Compound; Space group; measured; Functional; Result
Zr2Ni9Sb; P4/mmm; -; DFT-r2SCAN; "real part of the dielectric function at 633 nm -1.2; imaginary part of the dielectric function at 633 nm 32"
La2AgZn16; R3m; -; DFT-r2SCAN; N(E_F) 0.30 per eV per atom
Rb₃CmF₈; I4/mmm, No. 139; -; r2SCAN shifted to the HSE06 gap; "computed absorption threshold measured from the band-gap energy 0.04 eV; threshold energy for direct absorption of 10 per micrometer 1.76 eV; direct optical absorption coefficient α at λ = 589 nm 5.9 per μm; limiting efficiency of a 0.5-micrometre-thick solar cell based on the direct absorption spectrum 24.9 %"
PbMgFe2O6; R3; -; r2SCAN+U; "minimum iron–oxygen bond distance d_min 1.95 Å; minimum magnesium–oxygen bond distance d_min 2.07 Å; minimum lead–oxygen bond distance d_min 2.12 Å"
YNbPd₂Sn₂; Pmn2₁, No. 31; -; DFT-r2SCAN; "bulk modulus divided by modulus of rigidity 2.17; longitudinal speed of sound 4.82 km/s; v_t 2.58 km/s; Debye-averaged speed of sound 2.88 km/s; Debye temperature θ_D 307 K; minimal lattice thermal conductivity (k_min) 0.71 W/m·K"
Zr3Co6Si5; Pmmn; -; DFT-r2SCAN; "electron occupation of the 4d subshell per zirconium atom 3.2; barycentre of the filled part of the Zr 4d band referenced to the Fermi energy -2.92 eV; electron occupation of the 3d subshell per cobalt atom 7.9; barycentre of the filled part of the Co 3d band referenced to the Fermi energy -2.29 eV; electron occupation of the 3p subshell per silicon atom 3.0; barycentre of the filled part of the Si 3p band referenced to the Fermi energy -4.03 eV"
Mn₃Fe; Pmmm, No. 47; -; DFT-r2SCAN; on-site magnetic moment m_Fe 2.71 μ_B
Hg₃Se₂Br₂; C2/m, No. 12; band gap = 2.22 eV (direct); DFT-HSE06; "computed smallest valence-to-conduction band separation at the same k-point 2.44 eV; computed band gap with SOC 2.27 eV; computed minimum direct band gap with spin-orbit coupling 2.39 eV"
EuNiIn2; Cmcm; -; DFT-r2SCAN; "shear modulus 30.1 GPa; E 77.4 GPa; Poisson's ratio 0.28; density 8.26 g/cc; bulk modulus of elasticity 56.7 GPa; elastic anisotropy (universal index) 1.0"
Rb₃K₂BaBr₆; C2/m, No. 12; -; r2SCAN+rVV10; "minimum barium–bromine bond distance d_min 3.27 Å; minimum potassium–bromine bond distance d_min 3.28 Å; minimum rubidium–bromine bond distance d_min 3.41 Å"
Sc₂MgCu₂; P4/mbm, No. 127; -; DFT-r2SCAN; compression modulus 79 GPa
SrLa4Zn5; P4/mmm; -; DFT-r2SCAN; formation energy -0.30 eV per atom
Na₂ScBr₅; Cmcm, No. 63; -; r2SCAN+rVV10; energy separation between the two highest valence bands 0.10 eV
Ba2Sr5Bi3O2; I4/mmm; -; r2SCAN+rVV10; "mean Bader effective charge Q_B of Ba 1.16 e; mean Bader effective charge Q_B of Sr 1.37 e; mean Bader effective charge Q_B of Bi -2.03 e; mean Bader effective charge Q_B of O -1.55 e"
La₆FeIn₂; I4/mmm, No. 139; -; DFT-r2SCAN; "electron occupation of the 5s subshell per indium atom 1.2; barycentre of the filled part of the In 5s band referenced to the Fermi energy -4.93 eV; electron occupation of the 5p subshell per indium atom 2.3; barycentre of the filled part of the In 5p band referenced to the Fermi energy -0.93 eV"
Ca₈Sb₅S; I4̄, No. 82; -; r2SCAN+rVV10; worst-axis resistivity scaling figure of merit ρ_0 × λ 52.6 ×10⁻¹⁶ Ω m²